DFT results

copper gallium iron telluride (Cu2GaFeTe4) (space group I-4) was studied in WC (remark: doubtful: it includes the strain energy of another functional's geometry), where its energy of formation equals 0.05 eV per atom.

Ga2CdS3Se (space group P1) was studied in SOGGA, where its energy of formation equals -0.65 eV per atom.

wurtzite lanthanum nitride was studied in DFT-PBEsol, where its energy of formation equals -1.37 eV per atom. Experimentally, LaN (Fm-3m) has a formation enthalpy of -299.4 kJ/mol (298 K).

Within SevenNet-0 (machine-learned potential), magnesium cadmium telluride (Mg2CdTe3) (space group Cc) is found to have an energy of formation of -0.77 eV per atom.

Zn7SeS5Te (space group Cm) was studied in PET-OMAD-S (machine-learned potential), where its energy of formation equals -0.72 eV per atom.

intermetallic Ir8CoRu (space group P4/m) was studied in hybrid DFT (HSE06), where its energy of formation equals 0.09 eV per atom.

PbCd2Te3 (space group Cc) was studied in DFT-PBEsol, where its energy of formation equals -0.27 eV per atom.

Bi2OS2 (space group Cmc21) was studied in DFT-PBEsol, where its energy of formation equals -0.70 eV per atom.